With optB88-vdW//rev-vdW-DF2, we obtain for H2(ads) → 2 H(ads) on Mo(110) with 10.7 preadsorbed O atoms per nm² (periodic surface cell of 1.12 square nanometres) (remark: the same calculation in rev-vdW-DF2 missed its lab check on clean surfaces' barriers; the layer rearranges into a lower form than its reference; the layer has a lower arrangement that the search missed) a reverse barrier referenced to the products adsorbed separately of 0.86 eV. Calculations on the splitting of surface-bound C2H2 into surface-bound CHC and H on the Al/Ni-terminated (110) face of NiAl already carrying 12.8 adsorbed aluminum atoms per square nanometer (periodic surface cell of 0.94 square nanometres) with r²SCAN+rVV10//rev-vdW-DF2 (remark: the same calculation in rev-vdW-DF2 missed its lab check on clean surfaces' barriers; an adsorbed state may be short-lived; the barrier may be too high, as the path starts above the reactants' lowest state) yield a reverse barrier referenced to the products adsorbed separately of 0.67 eV. Calculations on the decomposition of surface-bound RuO3 to surface-bound RuO2 and O on Ru(0001) with 15.7 coadsorbed Si atoms per nm² (periodic surface cell of 1.02 square nanometres) with optB88-vdW//rev-vdW-DF2 (remark: the same calculation in rev-vdW-DF2 missed its lab check on clean surfaces' barriers; the barrier may be far too high, as the path may not begin at the reactant's lowest pose; the layer is metastable; only an estimate, as no saddle converged) yield a reverse barrier referenced to the products adsorbed separately of 1.46 eV, a transition-state energy referenced to the vapor-phase reactant of -5.63 eV and a ΔE_TS relative to the clean surface (gas-phase reference for both) of -1.09 eV. Calculations on the reaction H2* → 2 H* on Rh(111) precovered with 1.3 acac per nm² (1.57 nm² cell, acac: acetylacetonate) with optB88-vdW//rev-vdW-DF2 (remark: the same calculation in rev-vdW-DF2 missed its lab check on clean surfaces' barriers) yield a reverse barrier referenced to the products adsorbed separately of 0.56 eV and a transition-state energy referenced to the vapor-phase reactant of -0.34 eV. Calculations on the reaction Si2H6* → 2 SiH3* on Si-terminated CoSi2(111) precovered with 3.6 CO per nm² (periodic surface cell of 1.12 square nanometres) with RPBE//rev-vdW-DF2 yield a reverse barrier referenced to the products adsorbed separately of 1.92 eV, a transition-state energy referenced to the vapor-phase reactant of 1.70 eV and a ΔE_TS relative to the clean surface (gas-phase reference for both) of 0.52 eV. With optB88-vdW//rev-vdW-DF2, we obtain for the reaction CuCl* → Cu* + Cl* on Al-terminated θ-CuAl2(001) precovered with 2.7 Al per nm² (periodic surface cell of 1.46 square nanometres) (remark: the same calculation in rev-vdW-DF2 missed its lab check on clean surfaces' barriers; the saddle has no imaginary mode on a rigid slab) a reverse barrier referenced to the products adsorbed separately of 0.37 eV and a transition-state energy referenced to the vapor-phase reactant of -3.82 eV. With RPBE//rev-vdW-DF2, we obtain for the reaction C6H6* → cyclo[CCHCHCHCHCH]* + H* on Si-terminated tetragonal MoSi2(112) precovered with 16.9 Si per nm² (periodic surface cell of 1.24 square nanometres) (remark: the surface itself rearranges; the layer rearranges into a lower form than its reference; the layer has a lower arrangement that the search missed; counts from the reactant's rearranged layer; the top may be too high, as its layer is in a higher form than the reactant's) a reverse barrier referenced to the products adsorbed separately of 2.77 eV. With RPBE//rev-vdW-DF2, we obtain for HCl decomposition (HCl* → Cl* + H*) over O-modified Ir(111) with 5.8 O adatoms per nm² (periodic surface cell of 1.03 square nanometres) a reverse barrier referenced to the products adsorbed separately of 0.79 eV and a ΔE_TS relative to the clean surface (gas-phase reference for both) of 0.02 eV. Calculations on the reaction HCl* → Cl* + H* on Co/Si-terminated CoSi(100) precovered with 8.5 Cl per nm² (periodic surface cell of 1.17 square nanometres) with optB88-vdW//rev-vdW-DF2 (remark: the same calculation in rev-vdW-DF2 missed its lab check on clean surfaces' barriers; the surface itself rearranges; the layer rearranges into a higher form than its reference, and a lower one may exist) yield a reverse barrier referenced to the products adsorbed separately of 0.42 eV. Calculations on the elementary step SiClF* → SiCl* + F* on the Si termination of C54-TiSi2(111) at 17.6 nm⁻² Si precoverage (periodic surface cell of 1.36 square nanometres) with optB88-vdW//rev-vdW-DF2 (remark: the same calculation in rev-vdW-DF2 missed its lab check on clean surfaces' barriers; the surface itself rearranges; the layer rearranges into a lower form than its reference; an adsorbed state may be short-lived; the layer has a lower arrangement that the search missed; the search may have missed a lower arrangement of the layer) yield a reverse barrier referenced to the products adsorbed separately of 1.02 eV. Calculations on the reaction CH3* → CH2* + H* on Al-terminated RuAl(100) precovered with 7.4 CH3 per nm² (1.07 nm² cell) with optB88-vdW//rev-vdW-DF2 (remark: the same calculation in rev-vdW-DF2 missed its lab check on clean surfaces' barriers) yield a reverse barrier referenced to the products adsorbed separately of 1.07 eV and a ΔE_TS relative to the clean surface (gas-phase reference for both) of 0.44 eV. With rev-vdW-DF2, we obtain for the reaction SiH4* → SiH3* + H* on Ni/Si-terminated NiSi(111) precovered with 1.3 (Cp) per nm² (1.54 nm² cell) (remark: this method missed its lab check on clean surfaces' barriers; the barrier may be too low, as DFT didn't follow the whole path) a reverse barrier referenced to the products adsorbed separately of 1.38 eV and a transition-state energy referenced to the vapor-phase reactant of -0.16 eV.